When the initial uptake of MoOCl4 after the inhibitor acetic acid (100 Pa; a layer with a one-molecule gap in each cell wherever it stays) on bare TiN(100) versus amorphous Al<sub>2</sub>O<sub>3</sub> with 7.2 OH per nm² (precursor supplied at 10 Pa) is calculated with transition-state theory on r2SCAN+rVV10 (no better than guessing on published processes) (remark: this method missed its lab check on sticking probabilities; first steps on ideal surfaces, not a film's selectivity; one patch of a glass that a learned potential made; the slab has a lower form; this approach missed its lab check on selectivity; uptake on TiN(100) is rough), the log10(rate on TiN(100) / rate on Al<sub>2</sub>O<sub>3</sub>) at 250 °C is 10.7.